transition-state theory on rev-vdW-DF2//r2SCAN+rVV10 gives the reaction [C6H6N]* + TiI4 → I* + [C6H6N]TiI3 at a full inhibitor layer of aniline (bound by aniline → C6H6N* + ½ H2; 5.4 per nm²), less one molecule per cell, on Cu(111) (clean surface) (10 Pa gas pressure, 1.48 nm² cell) (remark: not checked against measurements; a lower path may exist; from a constrained structure, not a true saddle; the final products' energy is unknown; with estimated vibrations) a log10 of the net turnover frequency in s⁻¹ at 250 °C, neglecting competing reactions of -21.9, a log10 of the net turnover frequency in s⁻¹ at 400 °C, neglecting competing reactions of -17.2 and a log10 of the net turnover frequency in s⁻¹ at 550 °C, neglecting competing reactions of -14.1. transition-state theory on HSE06-D3(BJ)//r2SCAN+rVV10 gives the reaction [C2H5O]* + MoO2Cl2 → Cl* + [C2H5O]MoO2Cl at a full inhibitor layer of ethanol (bound by EtOH + OH* → C2H5O* + H2O; 3.4 per nm²) on amorphous MoO3 with 4.1 OH per nm² (a model of molybdenum's native oxide) (1.46 nm² cell, gas at 10 Pa) (remark: not checked against measurements; a structure isn't fully relaxed; from a constrained structure, not a true saddle; one patch of a glass that a learned potential made; with estimated vibrations) a log10 of the net turnover frequency in s⁻¹ at 250 °C, neglecting competing reactions of 3.1, a log10 of the net turnover frequency in s⁻¹ at 400 °C, neglecting competing reactions of 2.5 and a log10 of the net turnover frequency in s⁻¹ at 550 °C, neglecting competing reactions of 1.9. transition-state theory on ωB97M-V//r2SCAN+rVV10 gives the reaction Ru(tmm)(CO)3 → Ru(tmm)(CO)2* + CO (Ru(tmm)(CO)3 = tricarbonyl(trimethylenemethane)ruthenium) on alpha-cristobalite SiO2(101) with 4.9 surface NH2 sites/nm² (10 Pa gas pressure, 1.63 nm² cell) (remark: r2SCAN+rVV10 missed its lab check on sticking probabilities; a lower path may exist; the slab has a lower form; the surface is metastable, as it has a lower form) a log10 of the net turnover frequency in s⁻¹ at 150 °C, neglecting competing reactions of -11.8, a log10 of the net turnover frequency in s⁻¹ at 250 °C, neglecting competing reactions of -9.6, a log10 of the net turnover frequency in s⁻¹ at 350 °C, neglecting competing reactions of -8.0 and a log10 of the net turnover frequency in s⁻¹ at 450 °C, neglecting competing reactions of -6.9. transition-state theory on rev-vdW-DF2//r2SCAN+rVV10 predicts that the reaction Hf(NMe2)4 → HfC8H24N4(H)* (in which the surface's O-H bond parts, with what it took from the surface in brackets; Hf(NMe2)4 = tetrakis(dimethylamido)hafnium) at a full inhibitor layer of butyl(dimethylamino)dimethylsilane (bound by SiMe2(nBu)(NMe2) + H* → SiC6H15* + C2H7N; 2.5 per nm²) on amorphous HfO2 surface with an OH density of 6.7 nm⁻² (10 Pa gas pressure, 1.19 nm² cell) (remark: not checked against measurements; a product has no bond to the surface, and might desorb; one patch of a glass that a learned potential made; the product can fall back, so it assumes a further step that takes 1 s; with estimated vibrations) has a log10 of the net turnover frequency in s⁻¹ at 150 °C, neglecting competing reactions of -23.0, a log10 of the net turnover frequency in s⁻¹ at 250 °C, neglecting competing reactions of -22.6 and a log10 of the net turnover frequency in s⁻¹ at 350 °C, neglecting competing reactions of -22.3. transition-state theory on rev-vdW-DF2//r2SCAN+rVV10 predicts that the reaction N-H* + Ir(MeCp)(chd) → N-Ir(MeCp)(chd·H)* (Ir(MeCp)(chd) = (1,3-cyclohexadiene)(methylcyclopentadienyl)iridium) on amorphous Si3N4, surface groups: 4.3 NH2/nm² + 4.3 NH/nm² (10 Pa gas pressure, 1.16 nm² cell) (remark: this method missed its lab check on sticking probabilities; its edge-sharing tetrahedra may be unusually reactive; one patch of a glass that a learned potential made; the product can fall back, so it assumes a further step that takes 1 s; the saddle may be that of another motion; the slab has a lower form; with estimated vibrations) has a log10 of the net turnover frequency in s⁻¹ at 150 °C, neglecting competing reactions of -16.8, a log10 of the net turnover frequency in s⁻¹ at 250 °C, neglecting competing reactions of -16.3, a log10 of the net turnover frequency in s⁻¹ at 350 °C, neglecting competing reactions of -16.2 and a log10 of the net turnover frequency in s⁻¹ at 450 °C, neglecting competing reactions of -16.0. transition-state theory on optB88-vdW//r2SCAN+rVV10 predicts that the reaction WF6 → WF5* + F* at a full inhibitor layer of acetic acid (bound by AcOH → C2H3O2* + ½ H2; 7.4 per nm²), less one molecule per cell, on bare W(110) (1.48 nm² cell, gas at 10 Pa) (remark: not checked against measurements; from a constrained structure, not a true saddle; the adsorbed precursor is ionized, so this holds only at about one per cell; the inhibitors move aside, over an unknown barrier; the product can fall back, so it assumes a further step that takes 1 s; with estimated vibrations) has a log10 of the net turnover frequency in s⁻¹ at 250 °C, neglecting competing reactions of -13.5, a log10 of the net turnover frequency in s⁻¹ at 400 °C, neglecting competing reactions of -13.3 and a log10 of the net turnover frequency in s⁻¹ at 550 °C, neglecting competing reactions of -13.1. transition-state theory on r2SCAN+rVV10 predicts that the reaction Mo(cht)(CO)3 → C10H7MoO3* + H* (by C-H scission, on the surface's metal atoms; Mo(cht)(CO)3 = tricarbonyl(cycloheptatriene)molybdenum) at a full inhibitor layer of aniline (bound by aniline → C6H6N* + ½ H2; 4.5 per nm²) on clean (100) surface of TiN (10 Pa gas pressure, 1.78 nm² cell) (remark: not checked against measurements; from a constrained structure, not a true saddle; other bonds change too; the final products' energy is unknown; with estimated vibrations) has a log10 of the net turnover frequency in s⁻¹ at 150 °C, neglecting competing reactions of -50.0, a log10 of the net turnover frequency in s⁻¹ at 250 °C, neglecting competing reactions of -41.1 and a log10 of the net turnover frequency in s⁻¹ at 350 °C, neglecting competing reactions of -35.0. transition-state theory on optB88-vdW//r2SCAN+rVV10 gives the reaction Hf(NMe2)4 → Hf(NMe2)3* + NMe2* (Hf(NMe2)4 = tetrakis(dimethylamido)hafnium) at a full inhibitor layer of butanal (bound by butanal → C4H7O* + ½ H2; 6.1 per nm²), less one molecule per cell, on Co(0001) (clean surface) (10 Pa gas pressure, 1.47 nm² cell) (remark: not checked against measurements; a structure isn't fully relaxed; from a constrained structure, not a true saddle; the final products' energy is unknown; the reference layer relaxed to a lower form; with estimated vibrations) a log10 of the net turnover frequency in s⁻¹ at 150 °C, neglecting competing reactions of -42.2, a log10 of the net turnover frequency in s⁻¹ at 250 °C, neglecting competing reactions of -35.1 and a log10 of the net turnover frequency in s⁻¹ at 350 °C, neglecting competing reactions of -30.3. transition-state theory on rev-vdW-DF2//r2SCAN+rVV10 gives the reaction Ru(tmm)(CO)3 → Ru(tmm)(CO)2* + CO* (Ru(tmm)(CO)3 = tricarbonyl(trimethylenemethane)ruthenium) at a full inhibitor layer of FC6H4NH2 (bound by FC6H4NH2 → C6H5NF* + ½ H2; 2.5 per nm²), less one molecule per cell, on Ru(0001) (clean surface) (10 Pa gas pressure, 1.57 nm² cell) (remark: not checked against measurements; from a constrained structure, not a true saddle; the top may be a constrained point on the way into the layer; with estimated vibrations) a log10 of the net turnover frequency in s⁻¹ at 150 °C, neglecting competing reactions of -1.4, a log10 of the net turnover frequency in s⁻¹ at 250 °C, neglecting competing reactions of -1.3 and a log10 of the net turnover frequency in s⁻¹ at 350 °C, neglecting competing reactions of -1.2. transition-state theory on HSE06-D3(BJ)//r2SCAN+rVV10 predicts that the reaction O-[C5H13O2Si]* + MoCl5 → O-MoCl4* + [C5H13O2Si]Cl at a full inhibitor layer of trimethoxy(propyl)silane (bound by Si(nPr)(OMe)3 + H* → SiC5H13O2* + CH4O; 2.0 per nm²), less one molecule per cell, on model native oxide of W: a-WO3, 4.1 OH nm⁻² (10 Pa gas pressure, 1.46 nm² cell) (remark: not checked against measurements; an unconfirmed saddle; one patch of a glass that a learned potential made; the separated products may be too high; with estimated vibrations) has a log10 of the net turnover frequency in s⁻¹ at 250 °C, neglecting competing reactions of -3.6, a log10 of the net turnover frequency in s⁻¹ at 400 °C, neglecting competing reactions of -2.9 and a log10 of the net turnover frequency in s⁻¹ at 550 °C, neglecting competing reactions of -2.4. transition-state theory on optB88-vdW//r2SCAN+rVV10 predicts that the reaction [C2H5S2]* + MoCl5 → Cl* + [C2H5S2]MoCl4 at a full inhibitor layer of 1,2-ethanedithiol (bound by ethanedithiol + OH* → C2H5S2* + H2O; 2.7 per nm²) on amorphous Al2O3 with 7.2 OH per nm² (1.11 nm² cell, gas at 10 Pa) (remark: not checked against measurements; an unconfirmed saddle; one patch of a glass that a learned potential made; the separated products may be too high; the slab has a lower form; with estimated vibrations) has a log10 of the net turnover frequency in s⁻¹ at 250 °C, neglecting competing reactions of 4.1, a log10 of the net turnover frequency in s⁻¹ at 400 °C, neglecting competing reactions of 4.1 and a log10 of the net turnover frequency in s⁻¹ at 550 °C, neglecting competing reactions of 4.0. transition-state theory on rev-vdW-DF2//r2SCAN+rVV10 predicts that the reaction Ru(acac)2(CO)2 → Ru(acac)(CO)2* + acac* (Ru(acac)2(CO)2 = bis(acetylacetonato)dicarbonylruthenium) on Mo(110) (clean surface) (10 Pa gas pressure, 1.54 nm² cell) (remark: this method missed its lab check on sticking probabilities; a higher saddle may lie on the way; a lower path may exist; a structure isn't fully relaxed; an unconfirmed saddle; the adsorbed molecule has a nearly broken bond; the saddle may be that of another motion; with estimated vibrations) has a log10 of the net turnover frequency in s⁻¹ at 150 °C, neglecting competing reactions of 4.1, a log10 of the net turnover frequency in s⁻¹ at 250 °C, neglecting competing reactions of 4.1, a log10 of the net turnover frequency in s⁻¹ at 350 °C, neglecting competing reactions of 4.0 and a log10 of the net turnover frequency in s⁻¹ at 450 °C, neglecting competing reactions of 3.9.